Crystal; Case; Theory; Remark; Shortest pseudocubic lattice parameter [Å]; Intermediate pseudocubic lattice parameter [Å]; Longest pseudocubic lattice constant [Å]
nonpolar orthorhombic Pbcn polymorph of HfO₂ at cation fractions of 3.12% Y and 3.12% Ta; fully relaxed, single Hf₃₀YTaO₆₄ SQS; DFT (LDA); not checked against measurements; 4.890; 5.151; 5.645
Ce-doped monoclinic HfO₂ (P21/c) with 6.25% of cation sites substituted; lattice-matched to the polar phase's (001) plane under -3% biaxial strain, own minimum-energy orientation, cation disorder from a single Hf₃₀Ce₂O₆₄ SQS; DFT-PBEsol; not checked against measurements; 4.894; 5.090; 5.427
tetragonal P42/nmc ZrO₂ co-doped with Ta on 6.25% of cation sites and N on 3.12% of anion sites; fully relaxed, single Zr₃₀Ta₂O₆₂N₂ SQS; DFT-HSE06; not checked against measurements; 5.076; 5.076; 5.221
dual cation-doped m-Hf₀.₅Zr₀.₅O₂ (P21/c) with Al on 6.25% and Sc on 6.25% of cation sites and charge-compensating vacancies on 3.12% of O sites; fully relaxed, single Hf₁₄Zr₁₄Al₂Sc₂O₆₂ SQS; DFT-HSE06; not checked against measurements; 5.112; 5.151; 5.291
O-deficient, Al-doped monoclinic ZrO₂ (P21/c), 6.25% of cation sites holding Al and 1.56% of O sites empty for charge neutrality; lattice-matched to the polar phase's (001) plane under -3% biaxial strain, own minimum-energy orientation, cation disorder from a single Zr₃₀Al₂O₆₃ SQS; r2SCAN+rVV10; not checked against measurements; 4.892; 5.099; 5.416
monoclinic (P21/c) ZrO2 with La on 6.25% of the cation sites, Ge on 3.12% of the cation sites and compensating vacancies on 1.56% of the O sites; stress-free, one quasi-random Zr29La2GeO63 cell; DFT-r2SCAN; not checked against measurements; 5.205; 5.234; 5.377
monoclinic P21/c HfO₂ co-doped with Al (6.25%) and Nb (6.25%) on the cation sublattice; lattice-matched to the polar phase's (001) plane under +2% biaxial strain, own minimum-energy orientation, cation disorder from a single Hf₂₈Al₂Nb₂O₆₄ SQS; DFT (LDA); not checked against measurements; 5.034; 5.040; 5.282
P21/c ZrO₂ co-doped with 12.5% Nb on the cation sublattice and 6.25% N on the anion sublattice; fully relaxed, single Zr₂₈Nb₄O₆₀N₄ SQS; DFT (LDA); not checked against measurements; 5.069; 5.152; 5.242
N-doped m-ZrO₂ (P21/c), 6.25% of anion sites substituted, with 3.12% compensating O vacancies; no applied stress or strain, modeled with a Zr₃₂O₅₈N₄ cell; DFT (LDA); not checked against measurements; 5.113; 5.166; 5.267
antipolar Pbca ZrO₂ doped with 6.25 cat.% Si that successively fills adjacent cation planes perpendicular to the b axis of the polar phase; no applied stress or strain, modeled with a Zr₃₀Si₂O₆₄ cell; r2SCAN+rVV10; not checked against measurements; 5.019; 5.077; 5.221
tetragonal P42/nmc HfO₂ co-doped with Y on 6.25% of cation sites and F on 3.12% of anion sites; fully relaxed, single Hf₃₀Y₂O₆₂F₂ SQS; DFT (LDA); "not checked against measurements; the tetragonal cell is distorted, and is tetragonal only on average"; 5.026; 5.035; 5.113
O-deficient, Cd-doped monoclinic Hf₀.₅Zr₀.₅O₂ (P21/c), 3.12% of cation sites holding Cd and 1.56% of O sites empty for charge neutrality; fully relaxed, single Zr₁₆Hf₁₅CdO₆₃ SQS; r2SCAN+rVV10; not checked against measurements; 5.120; 5.207; 5.290